DFT results

compound	space group	case	functional	strain energy per atom [meV atom⁻¹]	longitudinal stress in uniaxial tension (+) or compression (−) [GPa]
InGaPAs	#25	ε_[001] = -3.6%, uniaxial	PBEsol	6.468	-2.224